Computed values

SrZnGaAl2 intermetallic in Imm2
functional: r2SCAN meta-GGA
avg. Bader vol. (Sr): 19.1 Å3
avg. Bader vol. (Zn): 20.8 Å3
avg. Bader vol. (Ga): 28.3 Å3
avg. Bader vol. (Al): 18.1 Å3